According to r2SCAN+rVV10, amorphous Al₂O₃-doped HfO₂ (16.3 mol% Al₂O₃) (remark: a learned potential made the glass) has an electronic dielectric constant of 4.06 and a static dielectric constant of 18.8.

According to r2SCAN+rVV10, a-SiO₂-Al₂O₃-ZrO₂ (26.3 mol% ZrO₂ and 14.3 mol% Al₂O₃, balance SiO₂) (remark: a learned potential made the glass) has an electronic dielectric constant of 2.74 and a static dielectric constant of 7.60.

At the r2SCAN+rVV10 level, a-HfO₂-GeO₂-Ta₂O₅ (24.3 mol% GeO₂ and 10.5 mol% Ta₂O₅, balance HfO₂) (remark: a learned potential made the glass) shows an electronic dielectric constant of 4.09 and a static dielectric constant of 16.8.

According to r2SCAN+rVV10, a-Si₀.₇₈B₀.₂₂OxNy (N/(N+O) = 0.45) (remark: a learned potential made the glass; the cells have voids) has an electronic dielectric constant of 2.98 and a static dielectric constant of 5.74.

At the r2SCAN+rVV10 level, a-SiO₂-B₂O₃-GeO₂ (20.2 mol% GeO₂ and 19 mol% B₂O₃, balance SiO₂) (remark: a learned potential made the glass; the cells have voids) shows an electronic dielectric constant of 2.18 and a static dielectric constant of 3.82.

At the r2SCAN+rVV10 level, a-Ta₂O₅-Al₂O₃-Bi₂O₃ (28 mol% Al₂O₃ and 13 mol% Bi₂O₃, balance Ta₂O₅) (remark: a learned potential made the glass) shows an electronic dielectric constant of 3.93 and a static dielectric constant of 16.5.

At the r2SCAN+rVV10 level, a-Al₂O₃-La₂O₃-SiO₂ (27 mol% La₂O₃ and 26.1 mol% SiO₂, balance Al₂O₃) (remark: a learned potential made the glass) shows an electronic dielectric constant of 3.14 and a static dielectric constant of 12.9.

According to r2SCAN+rVV10, a-Si₀.₅₄Al₀.₂₄Y₀.₂₂OxNy (N/(N+O) = 0.18) (remark: a learned potential made the glass) has an electronic dielectric constant of 2.98 and a static dielectric constant of 8.28.

According to r2SCAN+rVV10, a-Ta₂O₅-La₂O₃ (33 mol% La₂O₃, balance Ta₂O₅) (remark: a learned potential made the glass) has an electronic dielectric constant of 4.14 and a static dielectric constant of 19.9.

At the r2SCAN+rVV10 level, a-B₀.₃₉H₀.₃₅N₀.₂₆ (1.960 g/cm3) (remark: a learned potential made the glass) shows an electronic dielectric constant of 4.12 and a static dielectric constant of 6.39.

At the r2SCAN+rVV10 level, a-In₂O₃-SnO₂-SiO₂ (37 mol% In₂O₃ and 8.2 mol% SiO₂, balance SnO₂) (remark: a learned potential made the glass) shows an electronic dielectric constant of 4.26 and a static dielectric constant of 15.8.

At the r2SCAN+rVV10 level, a-TiO₂-HfO₂-BaO (19 mol% HfO₂ and 7 mol% BaO, balance TiO₂) (remark: a learned potential made the glass) shows an electronic dielectric constant of 5.12 and a static dielectric constant of 27.6.

At the r2SCAN+rVV10 level, a-HfO₂-BaO-La₂O₃ (40.2 mol% BaO and 3.1 mol% La₂O₃, balance HfO₂) (remark: a learned potential made the glass) shows an electronic dielectric constant of 3.78 and a static dielectric constant of 16.4.

According to r2SCAN+rVV10, a-In₂O₃-SnO₂-SiO₂ (30.7 mol% In₂O₃ and 28.8 mol% SiO₂, balance SnO₂) (remark: a learned potential made the glass) has an electronic dielectric constant of 3.83 and a static dielectric constant of 15.0.

According to r2SCAN+rVV10, a-Ta₂O₅-Ga₂O₃-ZnO (36.1 mol% ZnO and 21.3 mol% Ga₂O₃, balance Ta₂O₅) (remark: a learned potential made the glass) has an electronic dielectric constant of 4.05 and a static dielectric constant of 17.0.

According to r2SCAN+rVV10, a-Ga₀.₆₈In₀.₃₂O₁.₅ (remark: a learned potential made the glass) has an electronic dielectric constant of 3.90 and a static dielectric constant of 13.7.

According to r2SCAN+rVV10, a-As₂₆S₅Se₆₉ (remark: a learned potential made the glass) has an electronic dielectric constant of 7.70 and a static dielectric constant of 9.65.

At the r2SCAN+rVV10 level, a-Sn₀.₅₅Zn₀.₄₅O₁.₅₅ (remark: a learned potential made the glass) shows an electronic dielectric constant of 4.33 and a static dielectric constant of 15.1.

At the r2SCAN+rVV10 level, a-In₀.₄O₀.₆ (remark: a learned potential made the glass) shows an electronic dielectric constant of 4.54 and a static dielectric constant of 16.8.

According to r2SCAN+rVV10, a-SiO₂-SrO (26 mol% SrO, balance SiO₂) (remark: a learned potential made the glass) has an electronic dielectric constant of 2.44 and a static dielectric constant of 6.66.

At the r2SCAN+rVV10 level, amorphous Al₂O₃/TiO₂-doped HfO₂ (12.4 mol% Al₂O₃ and 7.9 mol% TiO₂) (remark: a learned potential made the glass) shows an electronic dielectric constant of 4.14 and a static dielectric constant of 17.8.

According to r2SCAN+rVV10, a-Al₀.₉₁Zr₀.₀₉OxNy (N/(N+O) = 0.41) (remark: a learned potential made the glass) has an electronic dielectric constant of 3.69 and a static dielectric constant of 10.4.

According to r2SCAN+rVV10, a-Si₀.₈₄B₀.₁₆OxNy (N/(N+O) = 0.59) (remark: a learned potential made the glass) has an electronic dielectric constant of 3.33 and a static dielectric constant of 6.62.

According to r2SCAN+rVV10, a-HfO₂-SrO (47 mol% SrO, balance HfO₂) (remark: a learned potential made the glass) has an electronic dielectric constant of 3.59 and a static dielectric constant of 14.4.